Within r²SCAN, F on O's site next to interstitial F in monoclinic HfO2 (P21/c) (in its lowest form at each charge) (remark: the supercell may bias an open shell's anisotropy; not checked against measurements) is found to have a dE_f/dε_∥ ((001) biaxial strain, tension positive, charge state -1, EF = E_VBM) of -21 meV/% and a strain derivative of the defect formation energy under uniaxial tension along [100], charge state -1, Fermi level at the VBM of -31 meV/%.
dissociation of adsorbed SiHI2 into adsorbed SiHI and an adsorbed I atom on Ni-terminated δ-Ni2Si(100) (axes b < a < c) was studied in optB88-vdW//rev-vdW-DF2 (remark: the same calculation in rev-vdW-DF2 missed its lab check; no saddle was found on the path; further bonds break past the saddle), where its E_max(proposed path) − E(adsorbed reactant) equals 0.00 eV.
Within HSE06 on r2SCAN geometries, an O atom (bonded to 3 Ga; 3.86 Å from the defect) at interstitial H (charge +1; as a hydroxyl; nearest metals Ga at 2.3 Å, Zn at 2.7 Å, In at 2.7 Å, Ga at 2.9 Å and In at 2.9 Å) in amorphous phase of In-Ga-Zn-O with 1:3:2 cation stoichiometry (remark: such values missed their lab check; a learned potential made the glass) is found to have a ¹⁷O QCC (C_Q) of 6.70 MHz.
Within transition-state theory on optB88-vdW//r2SCAN+rVV10, the reaction Ru(chd)(CO)3 → Ru(chd)(CO)2* + CO* (Ru(chd)(CO)3 = tricarbonyl(1,3-cyclohexadiene)ruthenium) at a full inhibitor layer of pyridine (bound by pyridine → pyridine*; 2.5 per nm²), less one molecule per cell, on clean Ru(0001) (at a gas pressure of 10 Pa, in a 1.57 nm² simulation cell) (remark: not checked against measurements; from a constrained structure, not a true saddle; other bonds change too; with estimated vibrations) is found to have a log10 of the net rate per site in s⁻¹ at 150 °C, ignoring competing reactions of 4.2, a log10 of the net rate per site in s⁻¹ at 250 °C, ignoring competing reactions of 4.1 and a log10 of the net rate per site in s⁻¹ at 350 °C, ignoring competing reactions of 4.1.
Gallium incorporated on the silicon sublattice neighboring nitrogen incorporated on the oxygen sublattice in α-quartz SiO2 (P3221, no. 154) (charge +1, spin 1/2, about C1 symmetry, nucleus: N with 1 O at 1.33 Å, 1 Si at 1.82 Å and 1 Ga at 1.95 Å, part of the defect and with the most spin) was studied in HSE06, where its local p-channel spin population (PAW-sphere projection) equals 0.449 electrons.
nitrogen substituting for oxygen in amorphous InGaZnO4 with a low density of 5.24 g/cm³ (3-fold O site, pre-defect distances 1.84/1.84 Å to Ga and 2.04 Å to Zn) was studied in HISS (remark: a learned potential made the glass; not checked against measurements, and a related check on crystals missed; one site in one model), where its (1−/1+) charge transition level below the CBM equals 1.30 eV and its (1−/1+) charge transition level above the VBM equals 2.08 eV.
Within ωB97M-V/SMD//B3LYP-D4, the ring opening of SiH2(SiH2)4 (an amorphous Si cluster model) by HF2⁻ in aqueous solution at the Si-Si bond of SiH2-SiH2 (microsolvated by 3 extra waters, 1 mol/L etchant, associative route) (remark: this method missed its lab check; rough, as its top isn't a saddle) is found to have a Δ‡G at 25 °C (greatest increase from the reactants or any preceding local minimum) of 78.3 kJ mol⁻¹, a base-10 logarithm of the per-bond Eyring rate in s⁻¹ at 25 °C and an etchant concentration of 1 mol L⁻¹ of -0.9 and a base-10 logarithm of the second-order rate constant per bond in L/(mol·s) from the Eyring equation at 25 °C and infinite dilution of -0.9.
the surface reaction Ti(NH3)Br3_ads → Ti(NH2)Br3_ads + H_ads on TiN(100), N/Ti termination was studied in r2SCAN+rVV10//rev-vdW-DF2 (remark: this method puts whole depositions too far uphill), where its reaction energy at infinite separation of the adsorbed species equals -0.71 eV.
the reaction Al(MeCp)I* → AlI* + (MeCp)* on Al/Sc-terminated Al3Sc(111) was studied in harmonic transition-state theory on RPBE//rev-vdW-DF2, where its log10 of the reverse rate constant in s⁻¹ at 300 °C, per site at unit coverages equals 6.1.
Within r2SCAN-D4//ωB97X-D3(BJ), the gas-phase dissociation In(CF3)3 → In(CF3)2 + CF3 (remark: not checked against measurements) is found to have a bond cleavage energy at 0 K of 2.17 eV.
the breaking of the Si-N bond in a cluster model of SiCN, Si(OH)3-NHSi(CH3)3, on reaction with OH⁻ in the aqueous phase (microsolvated by 3 extra waters, 1 mol/L etchant, associative route) was studied in LC-ωPBE-D3(BJ)/SMD//B3LYP-D4 (remark: this method missed its lab check), where its free energy of the product complex with respect to the isolated reactants at 25 °C equals -33.8 kJ mol⁻¹.
Within r2SCAN on HSE06 geometries, aluminum incorporated on the gallium sublattice neighboring an oxygen interstitial in beta-Ga2O3 (charge -1, spin 1/2, on the Ga site with 6 O at a mean 2.00 Å, about C1 symmetry, nucleus: O with 3 Ga at 1.87 to 1.93 Å and 1 O at 2.13 Å, 2.13 Å from the atom with the most spin) (remark: this charge is never the stable one; in a test radical the isotropic part was over 25% off the all-electron value) is found to have a ¹⁷O Fermi contact term of -55.2 MHz and an axial component of the ¹⁷O hyperfine tensor, (A∥ − A_iso)/2 of -31.5 MHz.